compound; space group; case; observed; method; remark; result
hexagonal delafossite ScCuO₂; -; W-on-Sc substitution, dopant: W, 12.5%; undoped ScCuO2 (phase not stated): optical gap = 3.3 eV; HSE06; -; "calculated widest gap in the density of states around EF 1.965 eV; calculated energy of the lowest unoccupied state relative to the highest occupied state 1.965 eV; net spin magnetisation per cell 3 Bohr magnetons; largest atomic spin magnetic moment 2.259 Bohr magnetons"
TiHf5NbC7; Cm; N substituting for C (site 2 of 7), 1 in 21; -; OFR2; doubtful: it includes the strain energy of another functional's geometry; substitution energy -2.07 eV
MgZrPtAg (110) surface; F4̄3m; 9.3 Å thick layer; -; mBEEF; -; calculated energy band gap 0.00 eV
La₃SO₃; R3̄; -; -; SevenNet-0 (machine-learned potential); -; formation energy per atom -3.11 eV atom⁻¹
K3Ag3As2; R-3m; -; -; PET-OMat-S (machine-learned potential); -; "elastic stiffness c44 9.76 GPa; polycrystalline Poisson's ratio ν (Hill average) 0.330; longitudinal sound speed in the polycrystalline material 2.821 km s⁻¹; polycrystalline transverse sound velocity 1.420 km s⁻¹; θD from elastic constants 154.4 K"
Ag₃TaSSe₃; R3m; -; -; r2SCAN; -; "elastic stiffness c33 33.50 GPa; elastic stiffness c44 14.70 GPa; polycrystalline Poisson's ratio ν (Hill average) 0.302; longitudinal sound speed in the polycrystalline material 2.571 km s⁻¹; polycrystalline transverse sound velocity 1.370 km s⁻¹; θD from elastic constants 147.4 K"
V2RhGa; I4/mmm; (100) surface, 8.2 Å film; -; HSE06; -; work function φ 4.48 eV
SrMg₆Zn₄; P6̄m2; neutral Mg vacancy (11-fold site), 33 atoms per supercell; -; r²SCAN+D3(BJ)-ATM; -; N(E) within ~0.4 eV of EF 0.383 states/eV per atom
Mg₃RhCu₂ (101̄0) surface; P3̄m1; 15.2 Å thick layer; -; PBEsol; -; work function φ 3.84 eV
CoPdNi₂ (100) surface; I4̄m2; 5.4 Å thick layer; -; PBEsol; -; largest atomic spin magnetic moment 2.025 Bohr magnetons
MnCr₂WO₈; Cmmm; neutral O vacancy (next to 1 Cr, 1 Mn and 1 W), 24-atom cell, μi = μi(pure element); -; PBEsol; not the ground state; E_f 4.02 eV
tetragonal Heusler MnRh₂Sb; -; -; -; PBEsol; -; "elastic stiffness c12 143.6 GPa; elastic stiffness c13 169.8 GPa; elastic stiffness c33 291.0 GPa; elastic stiffness c44 84.45 GPa; largest atomic spin magnetic moment 3.664 Bohr magnetons; polycrystalline Poisson's ratio ν (Hill average) 0.329"
SrPtPoO₆ (112̄0) surface; P312; 10.8 Å thick layer; -; HSE06; -; E_vac − E_VBM 6.78 eV
Zr5Te4; I4/m; (101) surface, 10.8 Å film; -; r2SCAN; -; N(E) within ~0.2 eV of EF 0.719 states/eV per atom
LaIrGeN; -; (100) film, thickness t ≈ 10 Å (ordered-cell indices), Co substitution at the outermost Ir sites; -; HSE06; doubtful: the cells may be in different spin or electronic states, so their differences needn't come from the stated change; work function φ 2.76 eV
Sc₅Pd₄Au; P4/mmm; -; -; PBEsol; -; formation energy per atom -0.88 eV atom⁻¹
YScGa; -; (100) film, thickness t ≈ 8 Å (ordered-cell indices), Cd substitution at the outermost Ga sites; -; LDA; -; work function φ 3.80 eV
Sc₆Al₂CO; Fm3̄m; Si-on-Al substitution, 1 out of 8; -; HSE06; -; substitution energy -0.06 eV
PtAu (101̄0) surface; P6₃/mmc; 14.5 Å thick layer; bulk Au0.5Pt0.5 (alloy): band gap = 0 eV (metallic, no gap); MVS; -; calculated energy band gap 0.00 eV
Rh7In; Fm-3m; Ag substituting for In, 1 in 4; -; MS0; doubtful: it includes the strain energy of another functional's geometry; substitution energy 1.92 eV
TiPd₄ (110) surface; I4/m; 4.4 Å thick layer; -; r²SCAN-L; -; N(E) within ~0.2 eV of EF 1.044 states/eV per atom
NdH2O2Cl; P21/m; (010) surface, 5.7 Å film; -; PBEsol+U+SOC; -; magnetization M 0.49 μ_B/atom
SrRuRhSi2; I-4m2; (100) surface, 4.2 Å film; -; LDA; doubtful: it includes the strain energy of another functional's geometry; specific surface energy 2.02 J/m2
PtSbTe; P2₁3; Sn-on-Pt substitution, 1 out of 8; -; HSE06; -; substitution energy 2.00 eV